First-principles data

1. thorite (thorium(IV) silicate): HSE06 hybrid DFT Young's modulus E from the HSE06 hybrid functional 167 GPa, modulus of rigidity from HSE06 62 GPa, bulk modulus calculated with the HSE06 hybrid functional 177 GPa, specific modulus 25.0 GPa cm³/g
2. theta-aluminium oxide (C2/m): r2SCAN meta-GGA theoretical density 3.62 g cm⁻³, cohesive energy per atom 6.43 eV atom⁻¹ [measured: density 3600 kg/m³, or 3.6 g/cm³ (θ, approximate value); Al2O3 (hexagonal, R-3c): cohesive energy 6.342 eV per atom (0 K)]